DFT results

At the r²SCAN on HSE06 geometries level, F_O–Zr_Hf in polar orthorhombic HfO₂ [Pca2₁] (charge 0, spin 1/2, on the O site with 3 Hf at a mean 2.10 Å, about C1 symmetry, nucleus: Hf with 7 O at 2.05 to 2.23 Å, 3.38 Å from the atom with the most spin) (remark: hardly checked against measurements for such a metal; the electron may be partly the host's own; the isotropic part lacks core polarization) shows an isotropic hyperfine coupling constant of ¹⁷⁷Hf of 22.1 MHz and a ¹⁷⁷Hf anisotropic hyperfine parameter b (A∥ = a + 2b) of -0.81 MHz.

According to HSE06, W_Hf–Hᵢ in ordered Hf₀.₅Zr₀.₅O₂ [Pc] (polar orthorhombic phase, Hf and Zr in alternate (001) planes, charge -1, spin 1, about C1 symmetry, nucleus: Hf with 7 O at 2.04 to 2.28 Å, 3.34 Å from the atom with the most spin) (remark: hardly checked against measurements for such a metal; the isotropic part lacks core polarization) has an isotropic hyperfine coupling constant of ¹⁷⁷Hf of 4.36 MHz and a ¹⁷⁷Hf anisotropic hyperfine parameter b (A∥ = a + 2b) of 0.28 MHz.